Calculated properties

We ran r2SCAN+U on orthorhombic CoY$_2$BaO$_5$ (space group Pnma) and found that its electrons per atom (filled shells, Ba 5p) is 5.9, its band centre from the valence band top (filled shells, Ba 5p) is -11.68 eV, its electrons per atom (filled shells, Y 4d) is 1.3, its band centre from the valence band top (filled shells, Y 4d) is -3.14 eV, its electrons per atom (filled shells, Co 3d) is 7.2 and its band centre from the valence band top (filled shells, Co 3d) is -2.96 eV. We ran r2SCAN+rVV10 shifted to the HSE06 gap on monoclinic C$_6$H$_{20}$Cl$_4$N$_4$ (space group C2/m) and found that its refractive index at 589 nm (at 20° from c) is 1.66, its refractive index at 589 nm (at 31° from a) is 1.70 and its refractive index at 589 nm (along b) is 1.78. We ran r2SCAN meta-GGA on KEu(SO4)F (space group P-1) and found that its field gradient Vzz (F) is -2.88 ×10²¹ V/m² and its field gradient's asymmetry (F) is 0.53. We ran r2SCAN meta-GGA on orthorhombic AlCu$_6$Hf (space group Pmm2) and found that its states at Fermi level with spin-orbit coupling is 0.37 per eV per atom and its cohesive energy with spin-orbit coupling is 4.24 eV/atom.